Computed values

Calculations on the second transition state in the aqueous oxidation of the Si-P bond of Si(OH)3-PH2 (a cluster model of phosphorus-doped silicon) by peracetic acid (3 further explicit waters, etchant at 1 mol/L, multistep oxidation; at this point: Si-O forms) with B3LYP-D4/C-PCM yield a Si–P_LG distance (LG: leaving group) of 2.288 angstrom, a magnitude of the imaginary vibrational frequency of 108 cm^-1, a r(Si–O, forming) of 2.383 angstrom and an angle between the incoming and leaving groups at the reaction center of 76 degrees. Calculations on the first transition state in the aqueous cleavage of the Si-P bond of SiH2(OH)-PH2 (a cluster model of phosphorus-doped silicon) by F⁻ with NH4⁺ (3 further explicit waters, etchant at 1 mol/L, its parts already together, associative path; at this point: Si-F forms) with B3LYP-D4/C-PCM yield a Si–P_LG distance (LG: leaving group) of 2.269 angstrom, a magnitude of the imaginary vibrational frequency of 123 cm^-1, a r(Si–F, forming) of 2.201 angstrom and an angle between the incoming and leaving groups at the reaction center of 81 degrees.